Computed values

1. Sr3BiN [Pm-3m], element: Sr: r²SCAN, harmonic lowest zone-center optical phonon frequency (r2SCAN, negative if imaginary) 72 1/cm, highest Γ-point phonon frequency without LO-TO splitting (r2SCAN) 236 1/cm, softest cell-doubling zone-boundary phonon in r2SCAN (imaginary frequencies given as negative) 37 1/cm, r2SCAN imaginary soft-mode frequency (most negative value, 0 if none) 0 1/cm, highest lattice vibrational frequency from the r2SCAN meta-GGA 407 1/cm, first moment of the normalized r2SCAN phonon density of states 142 1/cm